DFT results

We ran r2SCAN+rVV10 on the etch step (*O)SiF3 + H(g) → *O• + SiHF3(g) (H• breaking the last Si-O back bond, from the Si side; once the site has reacted with 2 HF) on α-cristobalite SiO2(101) with 4.9 F per nm² (1.63 nm² cell) (remark: this method missed its lab check on barriers; semilocal DFT tends to lower or remove radicals' barriers) and found that its activation barrier (from the adsorbed state) is 2.02 eV, its transition-state energy (relative to the separated reactants) is 1.99 eV, its reverse barrier (from the adsorbed products) is 0.42 eV and its overall barrier (largest rise from any state to a later one, desorption included) is 2.04 eV.